Computed values

We ran r2SCAN+rVV10 on GaCr3VTe8 in R3m and found that its vibrational contribution to the free energy at 50 K is 24 meV per atom, its vibrational contribution to the free energy at 100 K is 19 meV per atom, its vibrational contribution to the free energy at 200 K is -5 meV per atom, its vibrational contribution to the free energy at 298 K is -41 meV per atom, its vibrational contribution to the free energy at 600 K is -193 meV per atom and its vibrational contribution to the free energy at 1000 K is -454 meV per atom.